ordered Ga0.5Al1.5O3 (space group R-3, #148), Mg atom occupying a Ga lattice site (Mg_{Ga})
functional: r²SCAN with HSE06 band edges
remark: further charges may be stable
emission width at 300 K (electron capture at charge 0): 0.81 eV

MgHgO2 (space group R-3m), O vacancy
functional: r²SCAN with HSE06 band edges
remark: further charges may be stable
emission width at 300 K (electron capture at charge +1): 0.39 eV

olivine-type Mg2SiS4, Si antisite on the S site (Si_{S}), on the 8d position, fractional coordinates 0.17, 0.52, 0.25
functional: r²SCAN with HSE06 band edges
remark: further charges may be stable
emission width at 300 K (hole capture at charge 0): 0.45 eV

thorium nitride fluoride (ThNF) (space group R-3m, #166), N vacancy (V_{N})
functional: r²SCAN with HSE06 band edges
emission width at 300 K (hole capture at charge +1): 0.46 eV